1. orthorhombic Al4 As1 Sb3 (Amm2), pressure: 1 GPa: HSE06 theoretical band gap 1.18 eV
2. monoclinic Hg2 S1 Se3 Te2 (Cm): HSE06+D3(BJ) wavenumber of the lowest-lying optical phonon at the Brillouin zone centre (negative if imaginary) -66.20 cm-1